Calculated properties

Within GFN1-xTB (tight binding), AlIn4P5 [Imm2] is found to have a volume of 25.3 Å³/atom. NbBiPb2O6 [I4/m] was studied in r2SCAN meta-GGA, where its hole mass (harmonic mean over directions) equals 0.434 m_e. Within PET-OMat-S (machine-learned potential), SnPdCu [I4/mmm] is found to have a shear modulus (Hill average) of 34.63 GPa, a Young's modulus (Hill average) of 93.46 GPa, an elastic constant C11 of 137.5 GPa, an elastic constant C12 of 87.94 GPa, an elastic constant C13 of 87.14 GPa and an elastic constant C33 of 132.1 GPa. Within DFT-LDA, hafnium zirconate [I4_1/a] (remark: doubtful: it includes the strain energy of another functional's geometry) is found to have an energy of formation of -3.92 eV/atom.